3R-MoS2 [R3m, #160], (0001)-plane biaxial strain: -0.8% / rev-vdW-DF2 / out-of-plane strain ε⊥ for the (0001) orientation 0.498 %
cubic NaLuRuH6 [F-43m, #216] / r²SCAN (remark: doubtful) / reciprocal of the direction-averaged inverse hole effective mass 9.235 m0
cubic NiAgTe [F-43m, #216] / LDA / DOS within ~0.2 eV of EF 0.517 states/eV per atom / average Fermi velocity 5.984 10⁵ m/s / direction-averaged ωp 5.362 eV / direction-averaged ρλ 10.88 10⁻¹⁶ Ω m²
Mg4SSe2Te [P-4m2] / PET-OMAD-S (machine-learned potential) / lowest ω_opt(Γ) (< 0 if imaginary) 45.88 1/cm
rhombohedral CdSnN2 [R-3m, #166] / r²SCAN+SOC / ΔHf 0.24 eV/atom
orthorhombic HfWSi [Ima2, #46] / HISS / calculated bandgap energy 0.00 eV
Mo2TaVC4 [R-3m] / MACE-MPA-0 (machine-learned potential) / C44 201.7 GPa / νH 0.288 / longitudinal sound speed in the polycrystalline material 7.609 km/s / transverse acoustic velocity vT in polycrystalline form 4.152 km/s / Debye characteristic temperature from elastic data 633.1 K
monoclinic La3Y3Bi3TeSe2 [Cm, #8] / r²SCAN / mass density 7.120 g/cm3 / mean nearest-neighbor separation 3.057 Å / lattice parameter a 7.716 Å / b lattice parameter 13.33 Å / c-axis length 7.681 Å / lattice angle β of the conventional cell 109.6 °